When Hf2TaNi2Si3 (Cm) is calculated with GGA-PBEsol, the heat of formation is -0.9 eV/atom.